{"formula": "TlInGe₂Cl₈", "sg": "P1̄", "xc": "r2SCAN+rVV10", "electron affinity (EA) of a single layer [eV]": 3.15, "geometric thickness of one layer (without vdW radii) [Å]": 5.60, "bulk interlayer spacing [Å]": 6.23, "shortest interlayer contact [Å]": 3.37}